r2SCAN meta-GGA gives a Ga atom (bonded to 4 O at 1.80 to 1.88 Å) in InGaZnO4 (amorphous, low density, 5.53 g/cm³) (defect-free, melt-quenched sample 6) (remark: such values missed their lab check; a learned potential made the glass) a ⁷¹Ga C_Q of 13.5 MHz and an electric-field-gradient (EFG) asymmetry η of 0.80.